Simulation summary

With PBE0-D3(BJ)/SMD//B3LYP-D4, we obtain for aqueous Zr-O scission with HF2⁻ as the etching species (Zr(OH)3-OZr(OH)3 cluster for ZrO2) (4 further explicit waters, etchant at 1 mol/L, a path on which the metal first binds the new group) (remark: this method missed its lab check; the metal has fewer neighbors than in many solids, so may react far more easily than its film; the metal may hold too few waters; ωB97M-V's barriers on metals are below measured ones; forms with a further bridge, which can be much lower, were left out) a Gibbs energy barrier at 25 °C (largest rise from the reactants or any minimum reached first) of 53.6 kJ/mol and a log10 of the Eyring rate per bond in s⁻¹ (25 °C, 1 mol/L of etchant) of 3.4.

With PBEsol ΔSCF on r2SCAN geometries, we obtain for a defect pair of a niobium atom occupying a zirconium lattice site and a lanthanum atom occupying a zirconium lattice site in monoclinic ZrO2 (P21/c) (charge 0, atom: O with 1 Nb at 1.94 Å and 2 Zr at 2.15 to 2.21 Å, 1.9 Å from the defect) (remark: such values missed their lab check) a core-level O 1s binding-energy shift (relative to the same site in the perfect crystal) of 0.40 eV and a core-level O 1s binding-energy shift (relative to the mean over O's sites in the perfect crystal) of 0.17 eV.

Calculations on an ordered monolayer of the sulfonic acid C12H26O3S (R-SO3H → RSO3* + ½ H2, R = dodecyl) on bare Ni(111) with BEEF-vdW on rev-vdW-DF2 geometries (remark: this kind of calculation missed its lab check) yield a packing density with the lowest energy per molecule (out of 3.21, 3.85 and 4.81) of 4.81 molecules/nm².

Calculations on a defect pair of a phosphorus atom occupying a silicon lattice site and a beryllium atom occupying a silicon lattice site in 4H-SiC (4H polytype, charge 0, C1 symmetry, local vibrational mode: the 3rd highest of 3, mainly a stretch of C-Be, in a phonon gap) with r²SCAN (remark: its lab check passed, but had no case like this) yield a harmonic wavenumber of 673 cm-1 and a harmonic wavenumber (¹³C in place of ¹²C at a C 1.78 Å from the defect's P) of 660 cm-1.

Calculations on the gas-phase ligand exchange PtH3F3 + BH3 → PtH4F2 + BH2F with ωB97X-D3(BJ) yield a B-H distance (reacting bond in the second reactant) of 1.20 Å, a B-H Mayer bond order (reacting bond in the second reactant) of 0.98 and a Hirshfeld charge on the B in the second reactant of 0.18 e.

Calculations on a defect pair of a niobium atom occupying a hafnium lattice site and a carbon atom occupying an oxygen lattice site in monoclinic HfO2 (P21/c) (charge +2, spin 1/2, on the O site with 3 Hf at a mean 2.08 Å, about C1 symmetry, nucleus: C with 1 O at 1.40 Å, 1 Nb at 2.02 Å and 1 Hf at 2.30 Å, part of the defect and with the most spin) with PBEsol on HSE06 geometries yield an isotropic ¹³C hyperfine coupling a of 59.8 MHz, an axial ¹³C hyperfine coupling b (A∥ = a + 2b) of 51.2 MHz and a net spin on the atom (in its Voronoi cell) of 0.566 electrons.

Calculations on the reaction Ga-O + NH3 → Ga-NH2 + H-O of one molecule with one Ga-O bond in InGaZnO4 glass (at one 2 Å bond picked for a low transition state, with the attacked Ga bonded to 5 O, and the leaving O to 2 Ga and 2 In at angles of 93°, 100° and 121° to the bond) with transition-state theory on r2SCAN+rVV10 (remark: not checked against measurements; a learned potential made the glass; other bonds change too; includes the molecule's move from another atom, where it may react more easily; rough, as the saddle's unstable mode wasn't resolved; the attacked bond doesn't fully break; no tunnelling or back reaction) yield a log10 of the prefactor in s⁻¹ (including the zero-point term, 25 °C) of 13.8, a log10 of the prefactor in s⁻¹ (including the zero-point term, 400 °C) of 13.3 and a log10 of the prefactor in s⁻¹ (including the zero-point term, 900 °C) of 13.2.

Calculations on the reaction Al(CH3)3* → Al(CH3)2* + CH3* on Al/Ir-terminated IrAl(110) precovered with 9.8 F per nm² (1.02 nm² cell) with harmonic transition-state theory on optB88-vdW//rev-vdW-DF2 (remark: the same calculation in rev-vdW-DF2 missed its lab check on clean surfaces' barriers; the surface itself rearranges; an adsorbed state may be short-lived; the layer rearranges into a higher form than its reference, and a lower one may exist; the layer has a lower arrangement that the search missed; the search may have missed a lower arrangement of the layer; may include a further rebuilding of the surface; an earlier saddle may be higher) yield a log10 of the backward rate constant in s⁻¹ (300 °C, per site at unit coverages) of 2.5.

Calculations on the band of the C-C stretch of CH3 bonded to C (one mode per cell) at the reacting site after the step O-SiMe3* + ZnEt2 → O-ZnEt* + SiMe3Et (earlier: SiMe3(NMe2) binds at O-H and loses NMe2 as HNMe2) on hydroxylated α-Al2O3(0001), with 15.3 bridging OH per nm² (1.4 nm² cell) with r2SCAN+rVV10 (remark: the product may have lower forms) yield a mean length of the stretching bonds of 1.533 Å, a Cartesian force constant between the bond's two atoms (along the bond) of 17.6 eV/Å² and a share of the named motion in the band of 79 %.

With rev-vdW-DF2, we obtain for the band of the antisymmetric C-H stretch of CH3 bonded to N (the higher in wavenumber of 2 such; 6 modes per cell) at the reacting site after the step Ge-O-H* + Hf(NMe2)4 → Ge-O-Hf(NMe2)3* + HNMe2 (earlier: GeCl4 binds at O-H and loses Cl as HCl, then H2O replaces the grafted group's Cl with OH, releasing HCl (three times)) on α-cristobalite SiO2(101) with 4.9 single silanols per nm² (1.6 nm² cell) (remark: not checked against measurements; the product may have lower forms) an infrared intensity (per cell, field normal to the surface) of 22 km/mol.

Calculations on a Zn atom (bonded to 4 O; 2.31 Å from the defect) at interstitial H (charge +1; as a hydroxyl; nearest metals Zn at 2.3 Å, Zn at 2.5 Å, Zn at 2.8 Å, Ga at 3.1 Å and Zn at 3.1 Å) in amorphous In-Ga-Zn oxide (In:Ga:Zn = 3:1:2) with HSE06 on r2SCAN geometries (remark: such values missed their lab check; a learned potential made the glass) yield a quadrupole coupling C_Q of ⁶⁷Zn of 43.4 MHz.

Calculations on a threefold-coordinated As with a dangling bond (bonded to one Al, one Ga and one In) near the interface of Al2O3 on As-terminated (001) In0.5Ga0.5As (1.0 Å into the In0.5Ga0.5As from interface 2, the lower As-terminated (001) face of In0.5Ga0.5As against Al2O3, total charge 0, reaction: As-H → bare As + H on a nearby anion) with HSE (remark: one path at one site in one model; may include a change elsewhere in the stack; more than one step, with one saddle converged; not checked against measurements) yield a forward barrier of 1.00 eV and a reverse barrier of 0.64 eV.

With LAK with a full core hole on r2SCAN geometries, we obtain for an O atom (neighbours Ga at 1.85 Å (which has 4 O), Ga at 1.92 Å (4 O), Ga at 2.01 Å (5 O), Zn at 2.22 Å (4 O); 2.58 Å from the defect) at an O vacancy (charge +2; the missing O was bonded to 1 Ga and 3 Zn; nearest metals Ga at 2.1 Å, Zn at 2.2 Å, Zn at 2.2 Å, Zn at 2.2 Å and Ga at 3.0 Å) in a-GaZnO (Ga:Zn = 1:1) (remark: such values missed their lab check; a learned potential made the glass; includes a lasting rearrangement of the glass) a shift of the onset of the O K-edge absorption (relative to the same atom without the defect) of 0.12 eV and a shift of the centroid of the O K-edge absorption (relative to the same atom without the defect) of -0.56 eV.

With r2SCAN with half a core hole, we obtain for an O atom (neighbours Ga at 1.82 Å (which has 4 O), Ga at 1.85 Å (4 O), In at 2.16 Å (6 O); 3.89 Å from the defect) at an O vacancy (charge +2; the missing O was bonded to 1 In and 2 Ga; nearest metals Ga at 2.1 Å, Ga at 2.2 Å, In at 2.9 Å, In at 3.3 Å and Ga at 3.4 Å) in a-InGaO (In:Ga = 1:2) (remark: such values missed their lab check; a learned potential made the glass) a shift of the onset of the O K-edge absorption (relative to the same atom without the defect) of 0.46 eV and a shift of the centroid of the O K-edge absorption (relative to the same atom without the defect) of -0.36 eV.

With RPBE, we obtain for a single Cl adatom on Rh(110) (remark: the same calculation in r2SCAN+rVV10 missed its lab check on barriers) a hopping diffusion barrier in the easiest direction of 0.319 eV.

Calculations on a single Ir-for-Rh substitution 0.5 Å deep in Si-terminated RhSi(011) (MnP prototype) (axes b < a < c) with BEEF-vdW on rescaled rev-vdW-DF2 geometries (remark: the same calculation in rev-vdW-DF2 missed its lab check on pure metals) yield a substitution energy (Ir taken from solid Ir, Rh returned to solid Rh) of 0.25 eV and a segregation energy (from the like site 3.3 Å deep, negative if this site is favored) of 0.03 eV.